According to r²SCAN+rVV10, AsH3 adsorbed on the bare (100) facet of Cu (undissociated, 0.99 molecules/nm²) has a shortest As-Cu bond length between adsorbate and surface of 2.37 Å and a largest As-H bond length change upon adsorption of -0.006 Å.